compound & space group & case & theory & volume per atom [A^3/atom] \\
\hline
Cu$_{2}$ZnI$_{4}$ & No. 121 & +2% uniaxial strain along [100] & DFT-PBEsol & 30.0 \\